First-principles data

formula; theory; remark; result
Si0.87Zr0.13O0.669N0.887 glass; r2SCAN+rVV10; a learned potential made the glass; "mass density (ρ) 3.238 g/cm^3; E 169 GPa; mean coordination of the cations 4.26; mean bond distance 1.787 Å; formation energy E_f -1.88 eV atom⁻¹"
Sb43Ag7Se50 glass; r2SCAN+rVV10; a learned potential made the glass; "mass density (ρ) 5.538 g/cm^3; E 22.1 GPa; mean coordination number ⟨r⟩ 2.90; mean bond distance 2.697 Å; formation energy E_f -0.124 eV atom⁻¹"
Si0.79Ba0.21O0.488N0.868 glass; r2SCAN+rVV10; a learned potential made the glass; "mass density (ρ) 3.530 g/cm^3; E 107 GPa; mean coordination of the cations 4.74; mean bond distance 2.119 Å; formation energy E_f -1.80 eV atom⁻¹"
Hf0.67Sc0.28Al0.05O0.734N0.734 glass; r2SCAN+rVV10; a learned potential made the glass; "mass density (ρ) 8.107 g/cm^3; E 149 GPa; mean coordination of the cations 5.54; mean bond distance 2.120 Å; formation energy E_f -2.68 eV atom⁻¹"
66.7SiO2–29.3B2O3–4P2O5 glass (mol%); r2SCAN+rVV10; a learned potential made the glass; "mass density (ρ) 2.084 g/cm^3; E 40.7 GPa; mean coordination of the cations 3.56; mean bond distance 1.522 Å; formation energy E_f -2.74 eV atom⁻¹"
73.3Al2O3–17.1La2O3–9.5SiO2 glass (mol%); r2SCAN+rVV10; a learned potential made the glass; "mass density (ρ) 3.792 g/cm^3; E 112 GPa; mean coordination of the cations 4.91; mean bond distance 1.979 Å; formation energy E_f -3.32 eV atom⁻¹"
Ge36Te64 glass; r2SCAN+rVV10; a learned potential made the glass; "mass density (ρ) 5.404 g/cm^3; E 23.5 GPa; mean coordination number ⟨r⟩ 2.76; mean bond distance 2.681 Å; formation energy E_f 0.0584 eV atom⁻¹"
P10Te64Se26 glass; r2SCAN+rVV10; a learned potential made the glass; "mass density (ρ) 5.153 g/cm^3; E 17.4 GPa; mean coordination number ⟨r⟩ 2.23; mean bond distance 2.636 Å; formation energy E_f 0.0993 eV atom⁻¹"
amorphous Si82Al18 oxynitride with 82% N; r2SCAN+rVV10; a learned potential made the glass; "mass density (ρ) 3.029 g/cm^3; E 230 GPa; mean coordination of the cations 4.07; mean bond distance 1.756 Å; formation energy E_f -1.41 eV atom⁻¹"
amorphous Zn59Si28Ga13 oxide; r2SCAN+rVV10; a learned potential made the glass; "mass density (ρ) 4.372 g/cm^3; E 81.1 GPa; mean coordination of the cations 4.16; mean bond distance 1.874 Å; formation energy E_f -2.12 eV atom⁻¹"
52.6ZnO–23.7GeO2–20.6WO3–3.1Ga2O3 glass (mol%); r2SCAN+rVV10; a learned potential made the glass; "mass density (ρ) 5.543 g/cm^3; E 66.7 GPa; mean coordination of the cations 4.49; mean bond distance 1.898 Å; formation energy E_f -1.85 eV atom⁻¹"
90.7SiO2–9.3Li2O glass (mol%); r2SCAN+rVV10; a learned potential made the glass; "mass density (ρ) 2.272 g/cm^3; E 68.7 GPa; mean coordination of the cations 3.96; mean bond distance 1.682 Å; formation energy E_f -2.90 eV atom⁻¹"
amorphous Si53B47 oxynitride with 10% N; r2SCAN+rVV10; a learned potential made the glass; "mass density (ρ) 2.151 g/cm^3; E 55.0 GPa; mean coordination of the cations 3.51; mean bond distance 1.534 Å; formation energy E_f -2.57 eV atom⁻¹"
56ZnO–30SiO2–14WO3 glass (mol%); r2SCAN+rVV10; a learned potential made the glass; "mass density (ρ) 4.776 g/cm^3; E 69.6 GPa; mean coordination of the cations 4.36; mean bond distance 1.866 Å; formation energy E_f -2.21 eV atom⁻¹"
Ge34Ga24Se22Te20 glass; r2SCAN+rVV10; a learned potential made the glass; "mass density (ρ) 5.201 g/cm^3; E 44.9 GPa; mean coordination number ⟨r⟩ 3.39; mean bond distance 2.543 Å; formation energy E_f -0.177 eV atom⁻¹"
Sb25Ge10Se55S10 glass; r2SCAN+rVV10; a learned potential made the glass; "mass density (ρ) 4.674 g/cm^3; E 18.5 GPa; mean coordination number ⟨r⟩ 2.54; mean bond distance 2.520 Å; formation energy E_f -0.184 eV atom⁻¹"